DFT results

Task: estimate the vdW-DF3-opt2 result for InGa2Al3P6 (P3m1, no. 156).
Answer: volume 21.4 Å³ per atom

Q: What does DFT-PBEsol give for Al7InO12 (Pm)?
A: The mean electron mass is 0.41 electron masses.

Task: estimate the DFT-PBEsol result for LuGeNO2 (Imma, no. 74).
Answer: calculated band gap 1.57 eV

Task: estimate the DFT-HSE06 result for Sr2SnO3F2 (P4/nmm, no. 129).
Answer: calculated smallest direct gap 4.215 eV